Within DFT (PBEsol), Zn at the Ag position in rock-salt AgBr (1-in-16 replacement) is found to have an a of 5.671 Å, an average nearest-neighbor distance at the 6-coordinate dopant site of 2.739 Å and an atomic volume change ΔΩ/Ω0 of -0.104 %.